Simulation summary

SnHfO4 [I-4m2], +1.6% equibiaxial strain in (110) | r²SCAN (remark: without LO-TO splitting) | ω_max(Γ): 727 cm⁻¹
TiSrF6 [R-3m], -2.25% equibiaxial strain in (0001) | PBEsol (remark: without LO-TO splitting) | ω_max(Γ): 634 cm⁻¹
ReInAl2 [I4/mmm], on the lattice of MnInAl2 | HSE06 (remark: without LO-TO splitting) | ω_max(Γ): 266 cm⁻¹
Zn6S3Se2Te [P3m1], -0.75% equibiaxial strain in (0001) | HSE06 (remark: without LO-TO splitting) | ω_max(Γ): 332 cm⁻¹